TM gives hexagonal BaRh$_3$B$_2$ in #191 a calculated electronic band gap of 0.00 eV.

DFT (LDA) gives Ag3NbSe2Te2 in Cmm2 a m$_h$* (harmonic average over directions) of 0.506 m0.